Simulation summary

* tetragonal La2Ir4CoAs3 [P-4m2], neutral Ar at an interstitial site, periodic cell with 30 atoms: PBEsol+DMFT largest long-lived d-shell local moment in the paramagnetic state 0.810 μ_B, max. instantaneous d moment 1.600 μ_B
* In2SeS4 [C2/m]: rev-vdW-DF2 (remark: doubtful: the cell and its end members may not have kept one structure) ΔH_mix relative to In2Se5 (C2/m) and In2S5 (C2/m) -56.53 meV/atom
* Cu2HfAs2 [P-3m1], S substituting for As, 1 in 18: r2SCAN+SOC N(E) within ~0.4 eV of EF 0.225 states/eV per atom
* Hf5RuRh4, (110) film, about 9 Å thick, with Ni for the outermost Rh: GGA-PBEsol N(E) within ~0.2 eV of EF 0.888 states/eV per atom
* rock-salt ScSe [Fm-3m], Al substituting for Sc, 1 in 16: PET-OMat-S (machine-learned potential) substitutional energy 2.36 eV
* triclinic Pd13B2 [P-1]: r2SCAN+SOC N(E) within ~0.4 eV of EF 0.921 states/eV per atom
* Sr8Pd5Au [I-4]: GGA-PBEsol bulk modulus B0 36 GPa
* (010)-oriented orthorhombic Mg5VRh6 surface [Cmmm], 19.4-Å-thick slab: N12 surface energy γ 1.58 J/m^2
* tetragonal Ba2GaBi5 [I4mm], Sb incorporated on the Bi sublattice (12-fold site), 1/20 substitution: HSE06 (remark: doubtful) N(E) within ~0.4 eV of EF 0.388 states/eV per atom
* Ca4Pd2Au [R-3m], (10-11) surface, 12.7 Å film: WC N(E) within ~0.2 eV of EF 0.522 states/eV per atom
* (11-20)-oriented rhombohedral SnGe4S3Te2 surface [R3m], 8.1-Å-thick slab: HSE06 theoretical Eg (direct) 1.309 eV
* trigonal Ta2WSe4Te2 [P3m1], neutral Se-site vacancy (site 3 of 4), periodic cell with 36 atoms: rVV10 (remark: doubtful: the cell isn't fully relaxed) N(E) within ~0.4 eV of EF 0.486 states/eV per atom
* (010)-oriented orthorhombic Pd3Sb2 surface [Ibam], 5.4-Å-thick slab: r2SCAN+rVV10 surface energy γ 0.86 J/m^2
* cubic TiPdCuIn [F-43m], neutral Ti antisite on the Pd site, 32-atom cell, μi = μi(pure element): r2SCAN+SOC (remark: doubtful: it includes the strain energy of another functional's geometry) defect formation energy 1.96 eV
* Cr2S3Se [P3m1], neutral Se-on-Cr antisite (next to 3 S and 3 Se), 24-atom cell: rev-vdW-DF2+U (remark: doubtful: the moment doesn't fit the electron count, so bands are partly filled on this k-mesh) total spin magnetic moment of the cell 14.5 μ_B, maximum spin magnetic moment on a single atom 2.933 μ_B
* Ti4SiC2Sb [P-6m2], neutral Sb vacancy, 32-atom cell, from the pure elements: r²SCAN (remark: doubtful) defect formation energy 0.55 eV